Formula & System & Method & Remark & Lower limit of log10 of the uptake rate on Cu(111) over that on AlN (150 °C) & Lower limit of log10 of the uptake rate on Cu(111) over that on AlN (350 °C) \\
\hline
bare Cu(111) versus AlN(0001), with NH2 on three in four of the top Al atoms and NH3 on the rest & initial uptake of (cyclopentadienyl)trimethoxohafnium with no inhibitor, p_precursor = 10 Pa & transition-state theory on optB88-vdW//r2SCAN+rVV10 (no better than guessing on published processes) & r2SCAN+rVV10 missed its lab check on sticking probabilities; first steps on ideal surfaces, not a film's selectivity; the limits are for a further step that takes 1 s or no time; this approach missed its lab check on selectivity; uptake on AlN may be too low & 9.1 & 5.5 \\